Simulation summary

PBEsol gives Au9InSb2 (P-3m1) (remark: without LO-TO splitting) a maximum zone-center phonon frequency (no LO-TO splitting) of 144 cm⁻¹.
r²SCAN predicts that AgScSe2 (I-42d) (on the lattice of AgInSe2) (remark: without LO-TO splitting) has a maximum zone-center phonon frequency (no LO-TO splitting) of 272 cm⁻¹.
vdW-DF2 predicts that SnNI (P4/nmm) (with the lattice vectors of CeNI) (remark: without LO-TO splitting) has a maximum zone-center phonon frequency (no LO-TO splitting) of 506 cm⁻¹.
PBEsol gives LaTiPt2Zn (I-4m2) (remark: without LO-TO splitting) a maximum zone-center phonon frequency (no LO-TO splitting) of 228 cm⁻¹.